DFT results

[r²SCAN] Mo2TiSi2C5 [R3m], W substituting for Ti, substituted fraction x = 1/4: electronic density of states near the Fermi level (within about 0.4 eV) = 0.343 states/eV per atom
[r2SCAN+SOC] TiZr2C [P-6m2], B substituting for C, substituted fraction x = 1/8 (remark: doubtful: it includes the strain energy of another functional's geometry): ΔE_sub = 1.24 eV
[r2SCAN+D3(BJ)] AgInP2Se6 [P-31c], sheet, 2 layers: electron affinity χ = 4.45 eV
[HSE06] CoRuVSi3 [R3m], neutral Ru on the Co site, 24-atom host supercell, chemical potentials taken from the elemental phases (remark: doubtful: it includes the strain energy of another functional's geometry): defect formation energy = -0.25 eV
[HSE06] Mg5Ga4Al4 [P-1], neutral Mg vacancy (4-fold site), 26-atom cell: electronic density of states near the Fermi level (within about 0.4 eV) = 0.368 states/eV per atom
[r²SCAN] zinc metatitanate (ZnTiO3) [Cmc21], (010) face, film 6.8 angstroms in thickness: ionization potential = 6.60 eV
[r2SCAN+rVV10] (110) GaZnMg4 surface [P4/mmm], film 4.6 angstroms in thickness: electronic density of states near the Fermi level (within about 0.2 eV) = 0.453 states/eV per atom
[r²SCAN] Si5C [P2/m]: cell parameter a = 6.275 Å, lattice constant b = 3.574 Å, lattice parameter c = 8.848 Å
[PBEsol] Cu7Ag [I4/mmm]: C33 = 198.8 GPa, C44 = 84.77 GPa, νH = 0.341, longitudinal sound velocity vl (polycrystalline) = 4.975 km s⁻¹, transverse sound velocity vt of the polycrystalline aggregate = 2.444 km s⁻¹, θD from elastic constants = 356.8 K
[vdW-DF2] ordered In0.2Ga0.4Al0.4N [I4mm], neutral vacant In site, 50-atom host supercell, chemical potentials taken from the elemental phases (remark: doubtful: it includes the strain energy of another functional's geometry): defect formation energy = 0.74 eV
[HSE06] RhNb [Pmma], Ag substituting for Rh (site 1 of 2), substituted fraction x = 1/12: electronic density of states near the Fermi level (within about 0.4 eV) = 0.692 states/eV per atom
[rVV10] 1T'-TaTe2 [C2/m], Hf substituting for Ta (site 1 of 2), 1 in 9: electronic density of states near the Fermi level (within about 0.4 eV) = 0.459 states/eV per atom